Simulation summary

compound; space group; method; E_form [eV per atom]
LiNi4O4F; I4/mmm, no. 139; r²SCAN+U; -1.6